First-principles data

gas-phase reaction InI2 → InI + I / CCSD(T)//PBE0-D3(BJ) (remark: not checked against measurements) / enthalpy of bond dissociation at 298 K: 85.9 kJ/mol
the gas-phase reaction TePh2 → TePh + Ph / ωB97M-V//PBE0-D3(BJ) (remark: not checked against measurements) / enthalpy of bond dissociation at 298 K: 262.6 kJ/mol / ΔG_rxn at 298 K and 1 bar: 211 kJ/mol / ΔG_rxn at 500 K and 1 bar: 173 kJ/mol / ΔG_rxn at 700 K and 1 bar: 136 kJ/mol
gas-phase reaction Co(CO)2(NO)(thf) → Co(CO)(NO)(thf) + CO, thf: tetrahydrofuran / PBE0-D3(BJ) (remark: this method missed its lab check; the functionals disagree widely) / enthalpy of bond dissociation at 298 K: 115.7 kJ/mol / reaction entropy at 298 K and 1 bar: 148 J/(mol K)
gas-phase reaction BMe2(OSiH3) → BMe2 + OSiH3 / PBE0-D3(BJ) (remark: not checked against measurements) / enthalpy of bond dissociation at 298 K: 601.7 kJ/mol / reaction entropy at 298 K and 1 bar: 168 J/(mol K)
gas-phase reaction MnCp(C2Me2)(CO)2 → MnCp(CO)2 + butyne, C2Me2: 2-butyne, butyne: 2-butyne / CCSD(T)//PBE0-D3(BJ) (remark: a ground state's spin is unsure) / enthalpy of bond dissociation at 298 K: 154.0 kJ/mol
gas-phase reaction In(SiMe3)Cl2 → InCl2 + SiMe3 / PBE0-D3(BJ) (remark: not checked against measurements) / enthalpy of bond dissociation at 298 K: 264.9 kJ/mol / reaction entropy at 298 K and 1 bar: 157 J/(mol K)
gas-phase reaction Cu(iPrCp)2 → Cu(iPrCp) + iPrCp / r2SCAN-D4//PBE0-D3(BJ) (remark: not checked against measurements; the functionals disagree widely) / enthalpy of bond dissociation at 298 K: 252.1 kJ/mol
gas-phase reaction TaMe5 → TaMe4 + Me / ωB97M(2)//PBE0-D3(BJ) / enthalpy of bond dissociation at 298 K: 242.5 kJ/mol
gas-phase reaction CI4 → CI3 + I / ωB97M(2)//PBE0-D3(BJ) / enthalpy of bond dissociation at 298 K: 162.1 kJ/mol
gas-phase reaction SiMe2F2 → SiMe2F + F / r2SCAN-D4//PBE0-D3(BJ) / enthalpy of bond dissociation at 298 K: 665.3 kJ/mol
the gas-phase reaction GaH3(NH2Me) → GaH3 + MeNH2 / ωB97M-V//PBE0-D3(BJ) (remark: this method missed its lab check) / enthalpy of bond dissociation at 298 K: 95.1 kJ/mol / ΔG_rxn at 298 K and 1 bar: 54 kJ/mol / ΔG_rxn at 500 K and 1 bar: 26 kJ/mol / ΔG_rxn at 700 K and 1 bar: -1 kJ/mol
gas-phase reaction Ga(dmap) → Ga + dmap, dmap: 1-dimethylamino-2-propoxo / ωB97M(2)//PBE0-D3(BJ) (remark: not checked against measurements) / enthalpy of bond dissociation at 298 K: 440.1 kJ/mol
the gas-phase reaction Cu(allyl)2 → Cu(allyl) + allyl / ωB97M-V//PBE0-D3(BJ) (remark: not checked against measurements) / enthalpy of bond dissociation at 298 K: 135.8 kJ/mol / ΔG_rxn at 298 K and 1 bar: 87 kJ/mol / ΔG_rxn at 500 K and 1 bar: 52 kJ/mol / ΔG_rxn at 700 K and 1 bar: 17 kJ/mol
gas-phase reaction InMe2(acac) → InMe(acac) + Me, acac: acetylacetonato / ωB97M-V//PBE0-D3(BJ) (remark: not checked against measurements) / enthalpy of bond dissociation at 298 K: 280.5 kJ/mol / ΔG_rxn at 298 K and 1 bar: 234 kJ/mol / ΔG_rxn at 500 K and 1 bar: 200 kJ/mol / ΔG_rxn at 700 K and 1 bar: 167 kJ/mol
gas-phase reaction Ge(SH)4 → Ge(SH)3 + SH / CCSD(T)//PBE0-D3(BJ) (remark: not checked against measurements) / enthalpy of bond dissociation at 298 K: 302.2 kJ/mol
the gas-phase reaction ZrCl4(NH3) → ZrCl4 + NH3 / PBE0-D3(BJ) (remark: not checked against measurements) / enthalpy of bond dissociation at 298 K: 90.8 kJ/mol / reaction entropy at 298 K and 1 bar: 132 J/(mol K)